{"compound": "HfTiSi4", "space_group": "Amm2", "system": "+1% uniaxial strain along [100]", "method": "GGA-PBEsol", "V/N [Å³/atom]": 15.0}
{"compound": "MgCdSn2O4", "space_group": "P4mm", "method": "rev-vdW-DF2", "V/N [Å³/atom]": 17.7}
{"compound": "LaPt3Ga2", "space_group": "P6/mmm", "system": "+2% biaxial strain in the (0001) plane", "method": "MACE-MPA-0 (machine-learned potential)", "V/N [Å³/atom]": 19.1}
{"compound": "WMo4As4P", "space_group": "Cm", "system": "+1.6% biaxial strain in the (001) plane", "method": "LDA", "V/N [Å³/atom]": 15.8}